Calculations on S diffusion along the coincidence interface between Rh (111) and the N-terminated (0001) face of WC-type TaN (16:13 lattice match, 13.9° rotation, strains of 1.5% and 1.5% in TaN) with RPBE (remark: the same calculation in r2SCAN missed its lab check; an idealized interface) yield a diffusion barrier of the S_RhV_Rh pair along [1̄01] of 1.30 eV and a diffusion barrier of the S_RhV_Rh pair along [12̄1] of 1.30 eV.